compound  space group  case  functional  remark  result
W3VS5Se3  P3m1  neutral H interstitial, 36-atom cell  r2SCAN+D3(BJ)  -  DOS within ~0.4 eV of E$_F$ 0.099 states/eV per atom; spin polarisation in the vicinity of the Fermi level -21.61 %; net magnetic moment of the simulation cell (spin only) 1.751 μB; largest local magnetic moment (spin contribution) 0.503 μB
CuIn  No. 194  -  hybrid DFT (HSE06)  doubtful  DOS within ~0.4 eV of E$_F$ 0.341 states/eV per atom
Sc$_4$ZnS$_2$  No. 11  -  hybrid DFT (HSE06)  -  DOS within ~0.4 eV of E$_F$ 0.484 states/eV per atom
Sc$_2$ZrS$_3$  No. 194  -  OFR2  -  DOS within ~0.4 eV of E$_F$ 0.465 states/eV per atom
1T-VSe2  P-3m1  Ta substituting for V, 1 in 9  rMS-RPBEl  -  DOS within ~0.4 eV of E$_F$ 0.535 states/eV per atom; spin polarisation in the vicinity of the Fermi level 73.17 %; net magnetic moment of the simulation cell (spin only) 9.547 μB; largest local magnetic moment (spin contribution) 1.450 μB
Ti$_6$GeSi$_2$  No. 157  -  HISS  -  DOS within ~0.4 eV of E$_F$ 0.405 states/eV per atom
Nb7Ir6  R-3m  neutral Ir vacancy, 52-atom cell  DFT-PBEsol  -  DOS within ~0.4 eV of E$_F$ 0.860 states/eV per atom
RhPt$_2$Al$_4$  No. 12  -  vdW-DF-C09  -  DOS within ~0.4 eV of E$_F$ 0.184 states/eV per atom
ordered LaGa$_{0.5}$Al$_{3.5}$  No. 115  -  DFT (r2SCAN)  -  DOS within ~0.4 eV of E$_F$ 0.448 states/eV per atom
Sr2CaPt6PdB2  C2/m  Ag substituting for Pt, 1 in 18  HSEsol  -  DOS within ~0.4 eV of E$_F$ 0.194 states/eV per atom
BaCaCu$_2$Si$_2$  No. 164  Al$_\text{Si}$ defect, sublattice concentration 1/8  DFT-PBEsol  doubtful  DOS within ~0.4 eV of E$_F$ 0.605 states/eV per atom
Co$_5$Ni$_2$Ge$_4$  No. 156  -  DFT (r2SCAN)  -  DOS within ~0.4 eV of E$_F$ 0.614 states/eV per atom; spin polarisation in the vicinity of the Fermi level -32.27 %; largest local magnetic moment (spin contribution) 1.985 μB